Sc₂Pt₄Si₃ (Cmce) was studied in r2SCAN, where its unscreened Drude plasma energy equals 2.99 eV, its minimum Drude plasma frequency over polarization directions equals 2.93 eV, its position of the lowest plasmon resonance equals 19.55 eV, its solar absorptance α_s (opaque) equals 47 %, its luminous transmittance of a 10 nm thick film equals 29 % and its width of the energy range where the principal components of Re ε differ in sign equals 0.00 eV.

TlMo₂O₂Cl₇ (P1̄) was studied in r²SCAN+U+rVV10, where its formation energy from the elements equals -1.3 eV atom⁻¹.